Simulation summary

An O atom (neighbours Ga at 1.83 Å (which has 4 O), Zn at 2.07 Å (5 O), In at 2.25 Å (6 O)) in InGaZnO4 in the amorphous state (pristine structure from quench run 5, 1 eV line broadening, absolute energy scale set by the measured peak of ZnO) was studied in r²SCAN with a full core hole (remark: not checked against measurements; a learned potential made the glass), where its absolute height of the 1st of 3 peaks in the oxygen K-edge absorption spectrum equals 1.18 Mb, its σ_peak (O K-edge, 2nd of 3 peaks) equals 0.66 Mb and its oxygen K-edge X-ray absorption cross section at peak 3 of 3 equals 0.33 Mb.

An O atom (of a hydroxyl; neighbours In at 2.15 Å (which has 6 O), In at 2.19 Å (6 O), In at 2.37 Å (5 O); H at 0.971 Å; 0.97 Å from the defect) at interstitial H (charge +1; as a hydroxyl; nearest metals In at 2.6 Å, In at 2.6 Å, In at 2.7 Å, In at 2.8 Å and Zn at 3.5 Å) in amorphous In-Ga-Zn oxide (In:Ga:Zn = 5:1:6) (1 eV broadening, energy scale calibrated to ZnO's measured peak) was studied in r²SCAN with a full core hole (remark: not checked against measurements; a learned potential made the glass; includes a lasting rearrangement of the glass), where its absolute height of the 1st of 3 peaks in the oxygen K-edge absorption spectrum equals 1.13 Mb, its σ_peak (O K-edge, 2nd of 3 peaks) equals 0.93 Mb and its oxygen K-edge X-ray absorption cross section at peak 3 of 3 equals 0.54 Mb.

An O atom (neighbours In at 2.16 Å (which has 5 O), In at 2.16 Å (5 O), Ga at 2.17 Å (5 O), In at 2.24 Å (6 O)) in amorphous In-Ga-Zn oxide (In:Ga:Zn = 3:1:2) (defect-free, quenched sample 4, 1 eV broadening, energy scale calibrated to ZnO's measured peak) was studied in r²SCAN with half a core hole (remark: not checked against measurements; a learned potential made the glass), where its absolute height of the 1st of 3 peaks in the oxygen K-edge absorption spectrum equals 0.78 Mb, its σ_peak (O K-edge, 2nd of 3 peaks) equals 0.62 Mb and its oxygen K-edge X-ray absorption cross section at peak 3 of 3 equals 1.13 Mb.

An O atom (neighbours Zn at 1.88 Å (which has 3 O), Zn at 2.06 Å (4 O), Zn at 2.06 Å (4 O), In at 2.19 Å (6 O)) in amorphous In-Zn oxide (In:Zn = 1:3) (defect-free, quenched sample 4, 1 eV broadening, energy scale calibrated to ZnO's measured peak) was studied in LAK with a full core hole on r²SCAN geometries (remark: not checked against measurements; a learned potential made the glass), where its absolute height of the 1st of 3 peaks in the oxygen K-edge absorption spectrum equals 0.84 Mb, its σ_peak (O K-edge, 2nd of 3 peaks) equals 1.00 Mb and its oxygen K-edge X-ray absorption cross section at peak 3 of 3 equals 0.37 Mb.